According to r2SCAN+rVV10, a surface Hf atom (bonded to 6 O, and to O of the adsorbate; 1.6 Å below the adsorbate-free surface's top heavy atom; one of 2 alike) beside the adsorbed product of the step O-H* + VO(OiPr)3 → O-VO(OiPr)2* + iPrOH on hydroxylated m-HfO2(-111) with terminal and bridging OH coverages of 2.3 and 2.3 nm⁻² (coverage = 0.76/nm2) (remark: the product may have lower forms) has a shortest bond length Hf-O of 2.04 Å, a longest bond length Hf-O of 2.22 Å and a bond length Hf-O (to the adsorbate) of 2.20 Å.